Simulation summary

Crystal; Case; Theory; Remark; Shortest bond length Cl-W (to the surface) [Å]; Longest bond length Cl-W (to the surface) [Å]; Height above the adsorbate-free surface's top heavy atom [Å]
clean (110) surface of tungsten; "Cl atom (bonded to 3 W of the surface; one of 3 alike) of reacted InCl3 (split into In (on W) and 3 × Cl (on W)), 0.88 nm⁻² coverage"; r²SCAN+rVV10; other products may be lower; 2.47; 2.64; 1.9